Simulation summary

- Sr2Pd3AuSnGe3 [Cm]: DFT-HSE06 (remark: doubtful: it includes the strain energy of another functional's geometry) energy of mixing from Sr2Pd4SnGe3 and Sr2Au4SnGe3 in the P-4m2 structure -0.030 meV/atom